## Rh4As3 in Pnma
DFT (r2SCAN) results
compression modulus: 183 GPa

## Ba2Tc3O8 in Cmmm
PBE0 results
heat of formation: -2.08 eV atom⁻¹

## V9InSn2 in P42/mmc
DFT (r2SCAN) results
crystal density: 7.04 g/cm³
ΔE vs. competing phases: 17 meV atom⁻¹
atomization energy per atom: 4.34 eV atom⁻¹
density of states at the Fermi level: 0.64 per eV per atom

## Li5AsO in Pnma
DFT (r2SCAN) results
modulus of rigidity: 33 GPa
modulus of elasticity: 79 GPa

## Sc5C3As in Cmcm
DFT (r2SCAN) results
heat of formation: -0.85 eV atom⁻¹

## Nb2Mn (110) in I4/mmm, no spin
DFT (r2SCAN) results
surface energy: 2.62 J m⁻²

## Zr3O (131) in Cmc21
DFT-PBEsol results
surface energy: 1.78 J m⁻²

## chalcopyrite CdGeAs2 (116)
r²SCAN+rVV10 results
surface energy: 0.75 J m⁻²